Calculated properties

r2SCAN meta-GGA gives Fe4AlGaB4 (C2/m) a density of states within about 0.4 eV of the Fermi level of 0.219 states/eV per atom, a spin polarisation near the Fermi level of 12.23 %, a highest zone-centre vibration of the computed cell of 915.0 cm⁻¹, a largest spin moment on one atom of 1.600 μB and an energy of mixing from Fe2AlB2 and Fe2GaB2 in the Cmmm structure of -1.731 meV/atom. B1WC predicts that beta-molybdenum disilicide (-2.4% (10-10) biaxial strain) has a theoretical smallest direct gap of 1.131 eV.